Calculated properties

MgZnS2 (space group Pna21) (wavelength: 2090) was studied in crystal optics for second-harmonic generation (r2SCAN's bands, shifted to HSE06's gap), where its SHG walk-off angle (best PM direction, 2090 nm fundamental) equals 0.3 deg, its birefringence at 2090 nm equals 0.021 and its minimum phase-matchable second-harmonic wavelength λ<sub>SH</sub> equals 924 nm.